SrPb2Bi (space group Cmcm), (131) slab; r2SCAN+rVV10; surface energy σ 0.47 J/m²
LiY2CuSe4 (space group P21/c); r2SCAN meta-GGA; bulk modulus K 57 GPa
Ti2Al5Ge (space group P-4m2), (113) surface; r2SCAN meta-GGA; surface energy σ 1.64 J/m²
HfCoCuSn (space group F-43m); r2SCAN meta-GGA; crystal density 11.31 g/cm3; cohesive energy 4.77 eV atom⁻¹
Y2Ir6Ga9 (space group P6/mmm); r2SCAN meta-GGA; cell volume per atom 17.9 Å³ per atom
chalcopyrite ZnSnAs2, (110) slab; r2SCAN meta-GGA (remark: on (110), O next to Sn, H to As); r2SCAN activation energy for H2O dissociation from the gas phase 0.01 eV; Ea(H2O* dissociation, r2SCAN) 0.81 eV; DFT-r2SCAN transition-state energy for bond cleavage in H2O 0.01 eV; dissociative chemisorption energy of H2O with fragments on neighbouring sites at the r²SCAN level -0.77 eV
TaSb3O8 (space group Pc); G0W0 from r2SCAN (with r2SCAN's spin-orbit coupling added); calculated minimum direct band gap (G0W0+SOC) 4.34 eV; calculated difference between the direct and fundamental band gaps (G0W0+SOC) 0.27 eV
ZrNi4Zn (space group F-43m), (331) slab, non-spin-polarized; r2SCAN meta-GGA; surface energy σ 2.32 J/m²
Y3BiO7 (space group Cmcm); r2SCAN meta-GGA; formation enthalpy -2.99 eV atom⁻¹
WSi2O6 (space group Pbcn); r2SCAN+U; largest local moment 0.87 Bohr magnetons; magnetization 0.00 T; FM stabilisation energy against the most favourable competing order -42 meV per magnetic atom
Mg4B6O13 (space group I-43m); HSE06 hybrid DFT; n-type Fermi surface complexity factor Nv*K* from HSE06 1; HSE06 conduction-band effective mass in the light-mass direction 0.64 mₑ; largest principal electron effective mass (HSE06) 0.64 mₑ; assured Fermi surface complexity factor for electrons from HSE06 1; assured electron density-of-states effective mass (HSE06) 0.62 mₑ; smallest HSE06 direct gap between the first and second conduction bands near the band edge (up to 5 eV) 3.57 eV
YAu3 (space group Pmmn); r2SCAN meta-GGA; formation enthalpy -0.76 eV atom⁻¹